First-principles data

At the r2SCAN+rVV10 level, Ni₅AsSe₂ (I4/mmm, no. 139) shows a bulk modulus B of 55.6 GPa.